Simulation summary

[PBE+D3(BJ)] ZnGeN2 in R3m (remark: doubtful): d_avg (Ge site to first-shell neighbours) = 1.785 Å